DFT results

rhombohedral ordered In0.75Ga0.125Al0.125Sb (R3m, rhombohedral) / PET-OMAD-S (machine-learned potential) / V/N 33.1 Å³/atom
rhombohedral Ga4Al3NP6 (R3m, rhombohedral) / HSE06 / calculated minimum direct band gap 1.176 eV